Na2GeO3 (Cmc21) by GGA-PBE → elastic shear modulus 27.5 GPa, elastic modulus (E) 70 GPa
TcLi2O3 (C2/m, no. 12) by r²SCAN → maximum magnetic moment on an individual atom 1.29 Bohr magnetons, magnetisation μ_0M 0.00 T
Na3AuS2 (R-3c) by HSEsol → computed minimum direct energy gap 3.84 eV, density ρ 3.99 g/cm3, energy above the convex hull of competing phases -27 meV/atom
LuAsO3 (R-3, no. 148) by r2SCAN+rVV10 → volume per atom 15 Å³ per atom
KSO3F·H2O (Cc) by r2SCAN+rVV10 → computed E_g 6.1 eV
PaCCl3 (P-1, no. 2) by r2SCAN+rVV10 → density ρ 4.52 g/cm3, energy above the convex hull of competing phases 200 meV/atom, energy of cohesion 5.30 eV per atom
MoNi2O4 (Cmmm, no. 65) by r2SCAN+U → volume per atom 11 Å³ per atom
matteuccite (NaHSO4·H2O) by DD-r2SCANH → computed E_g 10.6 eV
Al4Fe8Th (I4/mmm, no. 139) by r²SCAN → density ρ 7.03 g/cm3, energy above the convex hull of competing phases 25 meV/atom, energy of cohesion 4.64 eV per atom, D(E_F) 0.41 per eV per atom
SrOHF (P-42_1m, no. 113) by r2SCAN+rVV10 → density ρ 4.04 g/cm3, energy of cohesion 4.86 eV per atom
CoBaN (P6_3/mmc, no. 194) by r2SCAN+rVV10 → volume per atom 24 Å³ per atom
MnLi3C (P3m1, no. 156) by r²SCAN → volume per atom 15 Å³ per atom
CrH3TeO6 (R3) by r²SCAN → density ρ 4.71 g/cm3, energy above the convex hull of competing phases 77 meV/atom, energy of cohesion 4.01 eV per atom
CuNaCl3 (Pnma, no. 62) by r²SCAN → total magnetic moment per atom 0.0 Bohr magnetons per atom
Pd2UGe2 (I4/mmm, no. 139) by r2SCAN+rVV10 → ΔH_f -0.6 eV per atom
NbMgNa3O5 (P1, no. 1) by r²SCAN → total magnetic moment per atom 0.0 Bohr magnetons per atom